Calculated properties

Q: What does DFT-r2SCAN give for an In atom (bonded to 5 O; 3.59 Å from the defect) at interstitial H (charge -1; as a hydroxyl; nearest metals In at 2.6 Å, In at 2.7 Å, In at 3.2 Å, In at 3.2 Å and In at 3.4 Å) in amorphous InZnO_x (In/Zn = 1/1) (remark: such values missed their lab check, which had only other elements; a learned potential made the glass; it may ionize in a larger cell; metals trap two of the electrons, and in HSE06 such forms are almost never as stable as charge +1)?
A: The ¹¹⁵In C_Q is -289 MHz and the η (EFG) is 0.44.

Task: estimate the r²SCAN+rVV10 result for calcium- and hafnium-codoped wurtzite Al0.75Sc0.25N, with 8.33% and 8.33% of cation sites occupied, respectively (stress-free, one quasi-random Al28Sc12Hf4Ca4N48 cell, lowest unconstrained path found for polarization reversal in 48 formula units) (remark: not checked against measurements).
Answer: polarisation switching barrier 53.4 meV per formula unit

Task: estimate the DFT-PBEsol result for non-polar orthorhombic (Pbcn) HfO2 with Sr on 6.25% of the cation sites and compensating vacancies on 3.12% of the O sites, with the dopants filling adjacent cation planes in turn, normal to the polar phase's c axis (stress-free, Hf30Sr2O62 cell) (remark: not checked against measurements).
Answer: relative energy with respect to the ferroelectric Pca2_1 phase 81.5 meV per formula unit

Task: estimate the rev-vdW-DF2 result for fluorine interstitial in the subsurface region of TaSi2(10-12) (Si-terminated) (the most weakly bound atom of an adsorbed layer of 4.9 F atoms/nm² (5 per cell), with the others left on the surface, most stable site up to 2.15 Å deep) (remark: a host atom moved far off its site).
Answer: F local vibrational mode (LVM) frequency, lowest of three, host frozen 243 cm⁻¹, F vibrational frequency (second highest of three modes, frozen lattice) 271 cm⁻¹ and highest of three vibrational eigenfrequencies with only the F atom free to move 367 cm⁻¹

Task: estimate the LAK on r²SCAN geometries result for an O atom (bonded to 4 In at 2.12 to 2.27 Å) (the higher in coupling of 2 such) in amorphous multicomponent oxide with In, Ga and Zn cations in a mole ratio of 10:1:1 (defect-free, quenched sample 7) (remark: such values missed their lab check; a learned potential made the glass).
Answer: ¹⁷O quadrupole coupling constant (C_Q) -1.93 MHz

Task: estimate the HSE06 (relaxed in HSE06) result for self-trapped holes (a peroxide at charge +2) in amorphous In-Zn oxide (In:Zn = 5:1) (mean over sites at the top of the valence band, Fermi level at the conduction band minimum, against the perfect film) (remark: a learned potential made the glass; not checked against measurements, and a related check on crystals missed).
Answer: ΔE_f (charge +2) 1.91 eV and ΔE_f (charge +1) 1.40 eV

Task: estimate the LAK ΔSCF on r²SCAN geometries result for an O atom (neighbours Zn at 1.96 Å (which has 4 O), Zn at 1.97 Å (4 O), Zn at 2.02 Å (4 O), In at 2.15 Å (3 O); 3.09 Å from the defect) at an O vacancy holding one H (charge -1; as H on metal; the missing O was bonded to 2 In and 2 Zn; nearest metals Zn at 1.8 Å, Zn at 2.0 Å, In at 2.3 Å, In at 2.7 Å and Zn at 3.4 Å) in amorphous In-Zn oxide (In:Zn = 1:5) (remark: not checked against measurements; a learned potential made the glass; it may ionize in a larger cell; metals trap two of the electrons, and in HSE06 such forms are almost never as stable as charge +1; without the cell's charged background, about 0.2 eV higher per unit of positive charge).
Answer: ΔE_B(O 1s) with respect to the pristine-film O average -0.34 eV

Q: What does CCSD(T)//ωB97X-D3(BJ) give for the gas-phase dissociative electron attachment e⁻ + PGMEA → CH3OCH2CHCH3⁻ (as loosely held pieces) + OAc (parent molecule: 1-methoxy-2-propyl acetate) (remark: not checked against measurements)?
A: The minimum energy thermochemically required for the reaction at 0 K is 2.70 eV.

Q: What does r²SCAN on r²SCAN+rVV10 geometries give for the reaction Si-O + HCl → Si-Cl + H-O of one molecule with one Si-O bond in B-doped silica glass with B/Si = 4/15 (simulated as Si30B8O72) (at one 1.61 Å bond picked as typical, with the attacked Si bonded to 4 O, and the leaving O to 2 Si at an angle of 144° to the bond) (remark: not checked against measurements; the glass is a bond-switching model)?
A: The reactant complex energy with respect to the isolated molecule and the empty glass is -0.19 eV.

Task: estimate the ωB97M-V//r²SCAN+rVV10 result for the reaction Zr* + 4 F* + 2 THF(g) → ZrF4(THF)2(g) at the added Zr atom (originally bonded to 6 F) on β-ZrF4(100) with one added ZrF4 unit (1.54 nm² cell) (remark: not checked against measurements).
Answer: total reaction energy per atom removed 0.07 eV

Task: estimate the PBEsol on r²SCAN geometries result for dissolved Na in RhSi in Pnma (rich limits set by the pure elements or spontaneous vacancies, ignoring other compounds) (remark: not checked against measurements).
Answer: equilibrium activation energy for diffusion by the interstitial mechanism, relative to its most stable site (Rh-rich limit) 3.88 eV and equilibrium activation energy for diffusion by the interstitial mechanism, relative to its most stable site (Si-rich limit) 3.71 eV

Task: estimate the LAK on r²SCAN geometries result for an O atom (bonded to 3 Ga; 3.99 Å from the defect) at an O vacancy holding two H (charge 0; as two H on metals; the missing O was bonded to 1 In and 2 Ga; nearest metals Ga at 2.0 Å, In at 2.0 Å, Ga at 2.4 Å, Ga at 3.0 Å and Ga at 3.2 Å) in amorphous InGaO_x (In/Ga = 1/5) (remark: such values missed their lab check; a learned potential made the glass).
Answer: ¹⁷O quadrupole coupling constant (C_Q) 5.57 MHz